Computed values

Ga8Mn7Zr6Ge8 (I4/mmm); PBE; formation energy per atom -0.33 eV per atom
La2Ag4MgCd (P4/mmm); PET-MAD-S 1.6 (machine-learned potential); formation energy per atom -0.28 eV per atom
NiPtMn2Sb2 (P-62m); PET-OMat-S (machine-learned potential); formation energy per atom -0.03 eV per atom
ZnMnMgN3 (Cc), spins ferromagnetic; PBE; formation energy per atom -0.30 eV per atom